First-principles data

clean (100) surface of germanium with p(2×2) ordering of buckled dimers, C atom (bonded to 3 H and C; 2.1 Å above the adsorbate-free surface's top heavy atom; one of 2 alike) of intact adsorbed AlEt3, θ = 0.78 nm⁻² by HSE06 ΔSCF on r²SCAN+rVV10 geometries (remark: its lab check passed, but had no case like this; at best metastable, as a reacted form is lower) -> C 1s core ionization energy (relative to the vacuum level of the surface with no adsorbate, calibrated using one experimental peak) 288.93 eV
Ru(0001), with a quarter layer of O in hcp hollows (2×2), C atom (in CH3; bonded to 3 H, and to Ru of the surface) of the adsorbed product of the step InMe3 → InMe2* + Me*, coverage 0.99 per nm² by RPBE ΔSCF on r²SCAN+rVV10 geometries (remark: its lab check passed, but had no case like this; the product may have lower forms) -> C 1s core-level binding energy relative to E_F (calibrated against one experimental peak) 283.24 eV